compound & case & functional & remark & lattice thermal conductivity at 200 K [W/(m K)] & lattice thermal conductivity at 400 K [W/(m K)] & lattice thermal conductivity at 600 K [W/(m K)] \\
\hline
β-silicon carbide & Sr dopant on a C site, charge state +4, free-carrier scattering neglected, defect concentration 1 × 10²⁰ cm⁻³ & r2SCAN + T-matrix and Boltzmann transport & this method missed its lab check on dopants that give free carriers; the defect's scattering is probably a little low; rough, as an atom is too loosely held to be harmonic & 197 & 134 & 102 \\